DFT results

compound & case & method & remark & optical transition level for charge +1 → 0 above E$_{V}$ of 4H-SiC [eV] & reorganisation energy released in charge state 0 after vertical charge transition from +1 [eV] & optical transition level for charge 0 → +1 above E$_{V}$ of 4H-SiC [eV] & reorganisation energy released in charge state +1 after vertical charge transition from 0 [eV] & mass-weighted distortion ΔQ (+1/0) [amu^½ Å] \\
\hline
a Si vacancy near the interface of SiO2 on 4H-SiC(11-20) & 2.3 Å into the 4H-SiC from interface 1, at a site bonded to 4 C & HSE06 hybrid DFT & one site in one model; the defect moves or rebonds away from this site; its rebonding leaves an atom further out short of a bond; a broken-symmetry spin state; this method missed its lab check & 2.80 & 0.94 & 1.23 & 0.63 & 4.0 \\